formula; system; method; vibrational zero-point energy [eV]; harmonic frequency of the softest vibrational mode [1/cm]; highest normal-mode frequency (harmonic) [1/cm]
gaseous SbCl3(OH2)⁺; doublet, cation of: aquatrichloroantimony; ωB97X-D3(BJ); 0.747; 21; 3870